DFT results

Bi3Tl3Te5Se (Cm, #8) / PET-OMAD-S (machine-learned potential) / bulk modulus: 31 GPa
C10H10Cl4N2Pt (C2/m, #12), at 3 gigapascals / r2SCAN+D3(BJ) (remark: doubtful) / hole effective mass (harmonic mean over directions): 4.099 mₑ
GaMnPdBa (R3m, #160) / GGA-PBEsol (remark: without LO-TO splitting) / ω_max(Γ): 235 1/cm
UAsS (P4/nmm, #129) / r²SCAN (remark: doubtful) / isotropic shear modulus μ (Hill approximation): 57.12 GPa / polycrystalline Young's modulus (Hill): 140.9 GPa / elastic constant C11: 162.2 GPa / elastic constant C12: 76.35 GPa / elastic constant C13: 42.24 GPa / elastic constant C33: 152.6 GPa
N-Nb2O5 (C2/m, #12), biaxial ε∥ = -2.4%, (001) plane / BEEF-vdW / computed Eg: 2.1 eV [lab value: unstrained Nb2O5 (phase not stated): band gap 3.4 eV (approximate)]
RbHgTlCl6 (P312), on the lattice of CsHgTlCl6 / GGA-PBEsol / average electron effective mass: 0.81 mₑ
PdY2Si (P21/m, #11) / MACE-MPA-0 (machine-learned potential) / min. optical phonon freq. at Γ (imag. as negative): 73.23 1/cm
PtCo2PdNi4 (Pmmm), +1% uniaxial strain along [100] / EAM (force field) / volume: 12 Å³ per atom
AgK2Cl (Cmcm, #63) / r²SCAN / bulk modulus: 15 GPa
InSeI (P3m1, #156) / optB88-vdW / hole effective mass (harmonic mean over directions): 0.697 mₑ
InAl5As3P3 (P3m1) / r²SCAN / average electron effective mass: 0.33 mₑ
Ge9Si (I-4, #82) / r²SCAN / volume: 23 Å³ per atom